Computed values

Calculations on the reaction CoCp(CO)2 → Co(C5H5)(CO)* + CO (neutral ligand's displacement) on α-Al2O3(0001), hydroxylated, 15.3 bridging OH groups/nm² (1.37 nm² surface cell) with r2SCAN+rVV10 yield a length of the new Co-O bond in the product of 2.04 Å.
With r2SCAN+rVV10, we obtain for the reaction O-Co(C5H5)* + MeOH → O-Co(OMe)* + CpH (co-reactant's ligand exchange; following O-H* + CoCp2 → O-Co(C5H5)* + CpH; the grafted Co is bonded to one O and one OH of the surface) on hydroxylated α-cristobalite SiO2(101) with 4.9 single silanols per nm² (1.63 nm² surface cell) (remark: the reference surface isn't in its lowest form; the reference surface relaxed to a lower form) a length of the new Co-O bond in the product of 1.80 Å.